Computed values

A neutral silicon-site vacancy (site 3 of 5) in SnSi3 (space group P-4m2, no. 115) (24-atom cell) was studied in HSE12, where its theoretical E_gap (HOMO-LUMO) equals 0.000 eV and its largest on-site spin moment equals 0.000 μ_B. In4BiTe2 (space group I41/amd, no. 141) was studied in WC, where its theoretical E_gap (HOMO-LUMO) equals 0.000 eV. A neutral cadmium interstitial in CdZn3S2Te2 (space group Cm, no. 8) (32-atom cell) was studied in r2SCAN, where its theoretical E_gap (HOMO-LUMO) equals 0.000 eV. Within SCAN+rVV10, neutral antisite beryllium on the boron sublattice (site 3 of 3) in BeB2C2 (space group Pmmn, no. 59) (40-atom cell) is found to have a theoretical E_gap (HOMO-LUMO) of 0.000 eV. In6NPAs4 (space group Pm, no. 6) was studied in HISS, where its theoretical E_gap (HOMO-LUMO) equals 0.000 eV. A neutral Bi vacancy in LaBiTe (space group Pnma) (24-atom cell) was studied in MS2, where its theoretical E_gap (HOMO-LUMO) equals 0.000 eV. Palladium on the aluminum site in Ti3Al (space group P63/mmc, no. 194) (1 in 6) was studied in PBEsol, where its theoretical E_gap (HOMO-LUMO) equals 0.000 eV. Within HSE06, a neutral barium-site vacancy in BaPtTe (space group P63/mmc, no. 194) (24-atom cell) is found to have a theoretical E_gap (HOMO-LUMO) of 0.000 eV. CdHg3Te4 (space group R3m, no. 160) was studied in r2SCAN, where its theoretical E_gap (HOMO-LUMO) equals 0.000 eV. A neutral oxygen-site vacancy (site 1 of 2) in Ba3Sc2Cu2O5S2 (space group I4/mmm, no. 139) (28-atom cell) was studied in PBEsol, where its theoretical E_gap (HOMO-LUMO) equals 0.150 eV. Within PBEsol, a neutral manganese-site vacancy in MnO (space group R-3m, no. 166) (under -3.6% of biaxial strain in the (0001) plane, 28-atom cell) is found to have a theoretical E_gap (HOMO-LUMO) of 0.000 eV. Selenium on the bromine site (4-fold site) in CsLi2Br3 (space group P-4m2, no. 115) (1 in 24) was studied in DD-PBE0, where its theoretical E_gap (HOMO-LUMO) equals 3.570 eV, its total spin moment per cell equals 1 μ_B and its largest on-site spin moment equals 0.520 μ_B. A neutral indium-site vacancy (site 1 of 4) in In4Ga3P7 (space group Cm, no. 8) (42-atom cell) was studied in r2SCAN, where its theoretical E_gap (HOMO-LUMO) equals 0.000 eV. Ti3Ni4Ge2Si2 (space group C2/m, no. 12) was studied in HSEsol, where its theoretical E_gap (HOMO-LUMO) equals 0.000 eV. Within r2SCAN, a neutral P vacancy (site 3 of 7) in InGa3Al3P7 (space group R3m) (42-atom cell) is found to have a theoretical E_gap (HOMO-LUMO) of 0.110 eV. Nd substituting for La in rhombohedral LaGaO3 (space group R-3c) (12.5% Nd) was studied in HSE06, where its theoretical E_gap (HOMO-LUMO) equals 5.047 eV, its total spin moment per cell equals 3 μ_B and its largest on-site spin moment equals 2.820 μ_B. Within PBEsol, Ga2Al2As3Sb (space group Cm) is found to have a theoretical E_gap (HOMO-LUMO) of 0.064 eV. Within CAM-B3LYP, a neutral fluorine-site vacancy in CsFeGaF6 (space group P312, no. 149) (27-atom cell) is found to have a theoretical E_gap (HOMO-LUMO) of 2.673 eV, a total spin moment per cell of 11 μ_B and a largest on-site spin moment of 3.536 μ_B. Within rev-vdW-DF2, mercury on the indium site (site 3 of 4) in In4Sn3O12 (space group P1, no. 1) (1 in 8) is found to have a theoretical E_gap (HOMO-LUMO) of 0.197 eV. A neutral gallium-site vacancy (site 1 of 4) in Ga4Al2NP5 (space group P3m1, no. 156) (36-atom cell) was studied in HSE06 (remark: doubtful: the moment doesn't fit the electron count, so bands are partly filled on this k-mesh), where its theoretical E_gap (HOMO-LUMO) equals 0.000 eV, its total spin moment per cell equals 2 μ_B and its largest on-site spin moment equals 0.264 μ_B. Within PBEsol, Cu substituting for Al (next to 3 C) in Al6C3N2 (space group R-3m) (16.7% Cu) is found to have a theoretical E_gap (HOMO-LUMO) of 0.000 eV. Plutonium on the uranium site in K4BaU3O12 (space group Im-3m, no. 229) (1 in 6) was studied in r2SCAN, where its theoretical E_gap (HOMO-LUMO) equals 0.908 eV. Within GAM, Rb substituting for Ba in BaSb2P (space group C2/m) (1 in 8) is found to have a theoretical E_gap (HOMO-LUMO) of 0.000 eV. Within HSE06, a neutral Mo vacancy in WMo2Se2Te4 (space group P-6m2) (36-atom cell) is found to have a theoretical E_gap (HOMO-LUMO) of 0.000 eV.